Computed values

Calculations on a C atom (bonded to 2 H and 2 C; C-C 1.52 to 1.54 Å) of intact adsorbed BuPO3H2 on dried amorphous SiO2, with strained, exposed Si and 1.4 free OH per nm² (coverage 0.69 per nm²) with r²SCAN+rVV10 (remark: one small patch, and a learned potential made the glass; the surface is metastable, as it has a lower form; at best metastable, as a reacted form is lower) yield a bond length C-H of 1.09 Å and a height above the adsorbate-free surface's top heavy atom of 1.7 Å.

With r²SCAN+rVV10, we obtain for a C atom (bonded to H, N and C, and to Si of the surface) of intact adsorbed pyrrole on (111)-oriented CoSi₂ with a bare surface ending in the atomic planes Si, Co, Si (coverage 0.91 per nm²) a bond length C-H of 1.09 Å, a bond length C-N of 1.41 Å, a bond length C-C of 1.43 Å, a bond length C-Si (to the surface) of 2.14 Å and a height above the adsorbate-free surface's top heavy atom of 2.1 Å.

With r²SCAN+rVV10, we obtain for a C atom (bonded to 2 H and 2 C; C-C 1.52 to 1.53 Å) of gaseous butylamine (BuNH2) (isolated molecule) a bond length C-H of 1.10 Å.

Calculations on a H–C defect pair (Hᵢ–C_As) in ZB GaAs (charge 0, C3v symmetry) with RPBE at r²SCAN's lattice yield a bond length C-H (at the defect, 64-site cell, one k-point) of 1.112 Å.